Calculated properties

monoclinic Pb2CdO2Br2 [C2/m] by HSE06 → computed band gap of the monolayer 3.95 eV
NaC3H2O3N3·H2O [P-1] by r²SCAN+rVV10 → computed band gap of the monolayer 4.97 eV, computed monolayer direct band gap 5.00 eV
ZrSeS [P3m1] by HSE06 → computed band gap of the monolayer 1.47 eV
orthorhombic molybdenum(VI) dichloride dioxide (MoO2Cl2) [Pmm2] by HSE06 → computed band gap of the monolayer 2.44 eV
orthorhombic Au2SiS3 [Pnnm] by HSE06 → computed band gap of the monolayer 2.94 eV
tetragonal vanadium tetrafluoride (VF4) [I4/mmm] by HSE06 → computed band gap of the monolayer 3.97 eV
trigonal ordered InSe0.5S0.5 [P3m1] by HSE06 → computed band gap of the monolayer 1.50 eV
triclinic Fe7Sb10O18Br8 [P-1] by HSE06 → computed band gap of the monolayer 2.70 eV
V2CTe2 [R-3m] by r²SCAN+rVV10 → computed band gap of the monolayer 0.00 eV
trigonal cerium(IV) molybdate (CeMo2O8) [P-3m1] by HSE06 → computed band gap of the monolayer 3.81 eV
monoclinic C7H4O2SZn [C2/c] by HSE06 → computed band gap of the monolayer 3.81 eV
monoclinic MgAsS3 [C2/m] by r²SCAN+rVV10 → computed band gap of the monolayer 2.56 eV
NbS2 [R3m], layer: kind 1 of 3 by HSE06 → computed band gap of the monolayer 0.69 eV
TaS2 [R-3m] by r²SCAN+rVV10 → computed band gap of the monolayer 0.00 eV
trigonal Mg4NiO4(OH)2 [P-3m1] by r²SCAN+U+rVV10 → computed band gap of the monolayer 2.53 eV
monoclinic antimony phosphide (SbP) [C2/m] by r²SCAN+rVV10 → computed band gap of the monolayer 0.00 eV
monoclinic lithium gold iodide (LiAuI4) [P21/c] by HSE06 → computed band gap of the monolayer 1.67 eV
HoBiI6 [C2] by HSE06 (remark: 4f levels left out) → computed band gap of the monolayer 3.87 eV
Au2SnF8 [P-1] by HSE06 → computed band gap of the monolayer 3.34 eV
monoclinic gallium selenide (GaSe2) [Pm] by HSE06 → computed band gap of the monolayer 1.21 eV
orthorhombic yttrium gallium sulfide (YGaS3) [Ama2] by HSE06 → computed band gap of the monolayer 3.04 eV
monoclinic CrAsS4 [C2/m] by r²SCAN+rVV10 → computed band gap of the monolayer 0.39 eV, computed monolayer direct band gap 0.45 eV
monoclinic copper cadmium chloride (CuCd3Cl8) [C2/m] by HSE06 → computed band gap of the monolayer 2.59 eV
ZrHTeCl [R3m] by r²SCAN+rVV10 → computed band gap of the monolayer 2.07 eV, computed monolayer direct band gap 2.20 eV